Simulation summary

- Zn3Ge (100) [I4/mmm, no. 139], 6.0 Å thick film: r²SCAN (remark: doubtful: it includes the strain energy of another functional's geometry) E_surf 0.81 J/m2
- Al2SbAs [P-4m2]: PBE+D3(BJ) (remark: doubtful: it includes the strain energy of another functional's geometry) energy of mixing ΔE_mix (reference states: AlSb and AlAs, both in space group F-43m) 33.93 meV atom⁻¹
- Al3InAsSb3 [R3m, no. 160]: r²SCAN ΔHf -0.31 eV per atom
- SnGeO4 [I41/a, no. 88]: HSE06@PBE calculated bandgap energy 3.03 eV
- tungsten dioxide [P21/c, no. 14]: GGA-PBE crystal density 11.73 g cm⁻³, mean nearest-neighbor separation 2.038 Å, unit-cell edge length a 4.846 Å, unit-cell edge length b 4.560 Å, unit-cell parameter c 5.743 Å, β (conventional cell) 105.5 deg; vs observed: density 10.82 g/cm³ (δ, theoretical (X-ray) density), a = 4.86, c = 2.77 Å (distorted rutile, rutile-type tetragonal cell of distorted structure, on the paper's own axes)
- In2AlSb3 (11-20) [P3m1, no. 156], 4.5 Å thick film: DFT-LDA electron affinity 3.79 eV
- Sn2Pb2SSe2Te [Pmmm, no. 47]: PET-OMat-S (machine-learned potential) Debye temperature derived from elastic moduli 192.0 K
- cesium tetrachlorozincate [P21/m, no. 11]: PET-OMat-S (machine-learned potential) V/N 37.5 Å^3/atom